N in place of one Ni atom 1.6 Å below the Ni/Si-terminated NiSi(010) surface, axes b < a < c, N relaxes off the site by rev-vdW-DF2 → height of N above the clean surface's top atoms 0.37 Å, displacement of N from the lattice site 2.02 Å, distance from N to the nearest Si 1.72 Å, distance from N to the nearest Ni 1.98 Å, Bader charge of N -1.89 e, largest displacement of a host atom 0.23 Å
a-InGaZnO (In:Ga:Zn = 3:2:1), O atom (bonded to 1 In and 2 Ga; to 1 In, 2 Ga and 1 Zn without the defect; 3.16 Å from the defect) at interstitial H (charge -1; as a hydroxyl; nearest metals Zn at 2.5 Å, Ga at 2.5 Å, In at 2.7 Å, In at 2.8 Å and Ga at 3.0 Å) by DFT-r2SCAN (remark: not checked against measurements; a learned potential made the glass; metals trap two of the electrons, and in HSE06 such forms are almost never as stable as charge +1; without the cell's charged background, about 0.2 eV higher per unit of positive charge; with the core hole its sign may differ) → initial-state O 1s binding-energy shift (relative to its element's mean in the defect-free film) 0.06 eV, initial-state O 1s binding-energy shift (relative to the same atom without the defect) -0.07 eV
amorphous MoO3 with 4.1 OH per nm² (a model of molybdenum's native oxide), dichlorobis(cyclopentadienyl)hafnium adsorbed, 1.46 nm² cell by transition-state theory on rev-vdW-DF2//r2SCAN+rVV10 (remark: not checked against measurements; one patch of a glass that a learned potential made) → Arrhenius activation energy of molecular desorption (250 °C) 0.76 eV, log10 of the rate constant of molecular desorption in s⁻¹ (150 °C) 9.2, log10 of the rate constant of molecular desorption in s⁻¹ (250 °C) 11.0, log10 of the rate constant of molecular desorption in s⁻¹ (350 °C) 12.2, log10 of the rate constant of molecular desorption in s⁻¹ (450 °C) 13.0
cubic zinc monosulfide, interstitial H next to a Na atom occupying a Zn lattice site, charge 0, C3v symmetry, local vibrational mode: the 6th highest of 8, mostly of atoms other than the defect's H and Na, 2-fold degenerate, in a phonon gap by DFT-r2SCAN (remark: its lab check passed, but had no case like this) → isotope shift of the harmonic wavenumber (D in place of the defect's H) -8.6 cm-1, harmonic H/D wavenumber ratio (D in place of the defect's H) 1.035